Simulation summary

Crystal, Case, Functional, Remark, Result
amorphous In-Ga-Zn oxide (In:Ga:Zn = 2:3:1), "Ga atom (bonded to 4 O; 1.89 Å from the defect) at an O vacancy (charge +2; the missing O was bonded to 1 In, 1 Ga and 1 Zn; nearest metals Zn at 1.7 Å, Ga at 1.9 Å, In at 2.3 Å, Ga at 3.5 Å and Ga at 3.8 Å)", DFT-r2SCAN, "such values missed their lab check; a learned potential made the glass; the sign means little, as η is near 1", quadrupole coupling C_Q of ⁷¹Ga 13.6 MHz; field-gradient asymmetry η 0.91
"amorphous HfO2 with 2 Cl substituted for each O at 5.0 per nm², from the bare surface", "recoil ejection of HfCl3 from the surface, outward-normal kick to the whole HfCl3 group, 1 Hf-O and 2 Hf-Cl bonds to the surface, Hf 1.94 Å below the highest atom, 1.19 nm² cell, 0 K", RPBE on r2SCAN geometries, not checked against measurements; a learned potential made the glass, frozen-atom removal energy (to take neutral HfCl3 far away with every atom frozen) 5.38 eV